Simulation summary

OH-terminated amorphous SiO2 (4.1 OH nm⁻²), reaction Mo(CO)6 → Mo(CO)5* + CO at a full inhibitor layer of bis(dimethylamino)dimethylsilane (bound by SiMe2(NMe2)2 + H* → SiC4H12N* + C2H7N; 2.1 per nm²), 1.45 nm² cell, gas at 10 Pa; transition-state theory on ωB97M-V//r2SCAN+rVV10 (remark: not checked against measurements; one patch of a glass that a learned potential made; the slab has a lower form; with estimated vibrations); log10 of the net rate per site in s⁻¹, ignoring competing reactions (150 °C): -10.6; log10 of the net rate per site in s⁻¹, ignoring competing reactions (250 °C): -8.6; log10 of the net rate per site in s⁻¹, ignoring competing reactions (350 °C): -7.2
amorphous Si3N4 with 4.3 NH2 and 4.3 NH per nm², reaction NH2* + Hthd → thd* + NH3 (Hthd = 2,2,6,6-tetramethyl-3,5-heptanedione (enol)), 2.33 nm² cell, gas at 10 Pa; transition-state theory on HSE06-D3(BJ)//r2SCAN+rVV10 (remark: r2SCAN+rVV10 missed its lab check on sticking probabilities; a higher saddle may lie on the way; an upper limit; its edge-sharing tetrahedra may be unusually reactive; one patch of a glass that a learned potential made; the slab has a lower form); log10 of the net rate per site in s⁻¹, ignoring competing reactions (150 °C): -5.0; log10 of the net rate per site in s⁻¹, ignoring competing reactions (250 °C): -4.5; log10 of the net rate per site in s⁻¹, ignoring competing reactions (350 °C): -4.1; log10 of the net rate per site in s⁻¹, ignoring competing reactions (450 °C): -3.8
amorphous HfO2 with 6.7 OH per nm², reaction O-[C6H11]* + HfCl4 → O-HfCl3* + [C6H11]Cl at a full inhibitor layer of 3-hexyne (bound by hexyne + H* → C6H11*; 2.5 per nm²), 1.19 nm² cell, gas at 10 Pa; transition-state theory on ωB97M-V//r2SCAN+rVV10 (remark: not checked against measurements; from a constrained structure, not a true saddle; one patch of a glass that a learned potential made; the separated products may be too high; with estimated vibrations); log10 of the net rate per site in s⁻¹, ignoring competing reactions (150 °C): -16.0; log10 of the net rate per site in s⁻¹, ignoring competing reactions (250 °C): -10.5; log10 of the net rate per site in s⁻¹, ignoring competing reactions (350 °C): -6.7
clean Ru(0001), reaction Ti(NMe2)4 → C8H23N4Ti* + H* (by C-H scission; Ti(NMe2)4 = tetrakis(dimethylamido)titanium) at a full inhibitor layer of (dimethylamino)trimethylsilane (bound by SiMe3(NMe2) → SiC5H14N* + ½ H2; 1.9 per nm²), less one molecule per cell,, 1.57 nm² cell, gas at 10 Pa; transition-state theory on optB88-vdW//r2SCAN+rVV10 (remark: not checked against measurements; an unconfirmed saddle; the inhibitors move aside, over an unknown barrier; with estimated vibrations); log10 of the net rate per site in s⁻¹, ignoring competing reactions (150 °C): 4.2; log10 of the net rate per site in s⁻¹, ignoring competing reactions (250 °C): 4.2; log10 of the net rate per site in s⁻¹, ignoring competing reactions (350 °C): 4.1
amorphous Al2O3 with 7.2 OH per nm², reaction O-H* + HfCp2Me2 → O-Hf(C5H5)2Me* + CH4 (HfCp2Me2 = bis(cyclopentadienyl)dimethylhafnium), 1.11 nm² cell, gas at 10 Pa; transition-state theory on ωB97M-V//r2SCAN+rVV10 (remark: r2SCAN+rVV10 missed its lab check on sticking probabilities; includes a surface proton's move; one patch of a glass that a learned potential made; the slab has a lower form); log10 of the net rate per site in s⁻¹, ignoring competing reactions (150 °C): 4.1; log10 of the net rate per site in s⁻¹, ignoring competing reactions (250 °C): 3.4; log10 of the net rate per site in s⁻¹, ignoring competing reactions (350 °C): 2.5; log10 of the net rate per site in s⁻¹, ignoring competing reactions (450 °C): 1.8
clean W(110), reaction SiH3(NSi2H6) → SiH2(NSi2H6)* + H* at a full inhibitor layer of aniline (bound by aniline → C6H6N* + ½ H2; 2.0 per nm²), 1.48 nm² cell, gas at 10 Pa; transition-state theory on optB88-vdW//r2SCAN+rVV10 (remark: not checked against measurements; from a constrained structure, not a true saddle; other bonds change too; with estimated vibrations); log10 of the net rate per site in s⁻¹, ignoring competing reactions (150 °C): 4.4; log10 of the net rate per site in s⁻¹, ignoring competing reactions (250 °C): 4.3; log10 of the net rate per site in s⁻¹, ignoring competing reactions (350 °C): 4.3